Simulation summary

Compound & Symmetry & Functional & Lightness (L*) & CIELAB a* (+ red, − green) & CIELAB b* & CIE 1976 a,b chroma \\
\hline
rhombohedral VSe₂ (vanadium diselenide) & R-3m & r2SCAN+rVV10 & 70 & 2 & 13 & 13 \\
cubic TiTcBe₄ intermetallic & F-43m & r2SCAN & 81 & 1 & 1 & 1 \\
D023-VAl3 & I4/mmm & r2SCAN & 78 & -1 & 1 & 2 \\
BaZnSn & P63/mmc & r2SCAN & 69 & 11 & 0.00 & 11 \\
tetragonal CaRhPdGa₂ intermetallic & I-4m2 & r2SCAN & 82 & -1 & 8 & 8 \\
orthorhombic Y₂PtSb (yttrium platinum antimonide) & Amm2 & r2SCAN+rVV10 & 72 & 2 & -5 & 6 \\
triclinic W₄Al₁₁ intermetallic & P-1 & r2SCAN & 74 & 0.00 & 0.00 & 0.00 \\
hexagonal HoPtIn intermetallic & P-62m & r2SCAN & 75 & -1 & -1 & 2 \\
LaRuRhSi2 & I-4m2 & r2SCAN & 74 & -1 & 5 & 5 \\
ReIr2 & Cmcm & r2SCAN & 82 & 0.00 & -1 & 1 \\
Ca8Pd2Sn & C2/m & r2SCAN & 78 & 1 & 9 & 9 \\
tetragonal Ta₂Ni₉Ga intermetallic & P4/mmm & r2SCAN & 82 & 1 & 0.00 & 1 \\
trigonal Ti₂Ni₃CuAl₂ intermetallic & P3m1 & r2SCAN & 79 & 0.00 & 2 & 2 \\
tetragonal CaRh₄Ge₆ (calcium rhodium germanide) & I-42m & r2SCAN & 76 & -2 & 1 & 3 \\
cubic SrYIr₄ intermetallic & F-43m & r2SCAN & 87 & -1 & 5 & 5 \\
SrInAl & Ima2 & r2SCAN & 83 & -3 & 0.00 & 3 \\
tetragonal BaRh₂Si₂ (barium rhodium silicide) & I4/mmm & r2SCAN & 71 & 6 & 2 & 7 \\
Sc3P2Te & P63/mmc & r2SCAN & 65 & -2 & -5 & 5 \\
orthorhombic La₃Al₄ intermetallic & Immm & r2SCAN & 78 & -1 & 1 & 1 \\
trigonal CmCuZnP₂ & P3m1 & r2SCAN & 71 & 3 & -1 & 3 \\
cubic Y₂RhPt intermetallic & Fm-3m & r2SCAN & 74 & 3 & 11 & 11 \\
tetragonal Ge3 Pt4 Si1 Sr2 & P-4m2 & r2SCAN & 82 & 2 & 15 & 15 \\
SrPd4Sn2 & P42/mnm & r2SCAN & 80 & 1 & 5 & 5 \\
monoclinic CaMg₃Ge₂ (calcium magnesium germanide) & C2/m & r2SCAN & 79 & -2 & 0.00 & 2 \\